Formula, Space group, System, Functional, Result
Au2ZnGeSe4, I-42m, -, DFT (r2SCAN), lowest zone-center optical phonon frequency (negative if imaginary) -37.92 cm-1
Hf3N2O3, Cmcm, on the lattice of Ti3N2O3, RS-DDH+SOC, calculated VBM–CBM gap 4.8 eV